[r2SCAN meta-GGA] Zr₂TaC₂N in P3m1: cell volume per atom = 12.1 Å³/atom
[MACE-MPA-0 (machine-learned potential)] RbSnCl₂I in P1̄: cell volume per atom = 40.1 Å³/atom
[r2SCAN+D3(BJ)] Bi₂InO₄F in C2/m: cell volume per atom = 13.9 Å³/atom
[r2SCAN+D4] CaMgP in I4/mmm: cell volume per atom = 21.0 Å³/atom
[r2SCAN meta-GGA] ScAuAg in P4/mmm: cell volume per atom = 18.4 Å³/atom
[HSE03] AgZn₂ in P6₃/mmc: cell volume per atom = 15.7 Å³/atom
[r2SCAN+D3(BJ)] InAl₄GaSe₅S in Cm: cell volume per atom = 25.0 Å³/atom
[MACE-MPA-0 (machine-learned potential)] NiRhAl4 in P4/mmm: cell volume per atom = 16.1 Å³/atom
[r2SCAN+rVV10] GeSi₅ in P2₁/m: cell volume per atom = 20.4 Å³/atom
[DFT-LDA] Zn₂Mg₂S₃Se in Pmm2: cell volume per atom = 21.4 Å³/atom
[MACE-MPA-0 (machine-learned potential)] BaRuPtO₆ in P312: cell volume per atom = 15.9 Å³/atom
[r2SCAN meta-GGA] TiRh3In2 in Cmmm: cell volume per atom = 16.0 Å³/atom